## MgAg2In (Fm-3m)
r²SCAN results
density: 7.87 g/cm3
energy relative to competing phases: -13 meV atom⁻¹
cohesive energy (E_coh): 2.62 eV per atom
density of states at the Fermi level: 0.20 per eV per atom

## SrSiO3 (Pm-3m)
r²SCAN results
density: 5.59 g/cm3
energy relative to competing phases: 287 meV atom⁻¹
lab value: SrSiO3 (monoclinic, C2/c): density = 3.65 g/cm³

## SiAs2 (P3)
r²SCAN+rVV10 results
density: 4.37 g/cm3
cohesive energy (E_coh): 3.64 eV per atom
density of states at the Fermi level: 0.123 per eV per atom
lab value: SiAs2 (Pbam): density = 4.3 g/cm³

## NiTa3Te4 (C2/m)
r²SCAN+rVV10 results
density: 9.35 g/cm3
cohesive energy (E_coh): 5.32 eV per atom
density of states at the Fermi level: 0.467 per eV per atom

## LaFeO4 (I4_1/amd)
r²SCAN+U results
density: 4.76 g/cm3
energy relative to competing phases: 203 meV atom⁻¹

## thallium manganese chloride (Pnma)
r²SCAN+U results
density: 4.76 g/cm3
energy relative to competing phases: -18 meV atom⁻¹
lab value: TlMnCl3 (phase not stated): density = 4.856 g/cm³ (298 K, from lattice constants)

## FrCs3Cl4 (Im-3m)
r²SCAN+rVV10 results
density: 4.57 g/cm3
energy relative to competing phases: 2 meV atom⁻¹

## Lu2ZrO3F4 (C2)
r²SCAN results
density: 8.15 g/cm3
energy relative to competing phases: 18 meV atom⁻¹
cohesive energy (E_coh): 6.75 eV per atom

## Sr2GaUO6 (P2_1/c)
r²SCAN results
density: 7.10 g/cm3
cohesive energy (E_coh): 6.01 eV per atom

## Ba2Si2O5Cl2 (R32)
optB86b-vdW results
density: 3.81 g/cm3
energy relative to competing phases: 46 meV atom⁻¹

## BaLaTiO4 (P4/nmm)
r²SCAN results
density: 6.29 g/cm3
energy relative to competing phases: 28 meV atom⁻¹
cohesive energy (E_coh): 6.49 eV per atom
density of states at the Fermi level: 0.29 per eV per atom

## Cr3Si-type Zr3Pb
GGA-PBE results
density: 8.66 g/cm3
energy relative to competing phases: 3 meV atom⁻¹
cohesive energy (E_coh): 5.55 eV per atom
density of states at the Fermi level: 1.69 per eV per atom

## PICl6 (P1)
r²SCAN+D4 results
density: 2.38 g/cm3
energy relative to competing phases: 79 meV atom⁻¹
lab value: PICl6 (tetragonal, P-421m): density = 2.53 g/cm³ (single crystal, X-ray density from lattice constants, X-ray diffraction)

## TiSi5O12 (P1)
r²SCAN results
density: 2.05 g/cm3
energy relative to competing phases: 39 meV atom⁻¹
cohesive energy (E_coh): 6.48 eV per atom

## LiTaOsSi (F-43m)
GGA-PBE results
density: 12.04 g/cm3
energy relative to competing phases: -44 meV atom⁻¹
cohesive energy (E_coh): 6.14 eV per atom

## potassium chlorate phase II
r²SCAN results
density: 2.51 g/cm3
energy relative to competing phases: 112 meV atom⁻¹
cohesive energy (E_coh): 2.93 eV per atom
lab value: KClO3 (P21/m): density = 2320 kg/m³ (298 K)